Calculated properties

When tetragonal Li3BiO4 [No. 121] is calculated with HSE06, the formation energy from the elements is -1.5 eV per atom.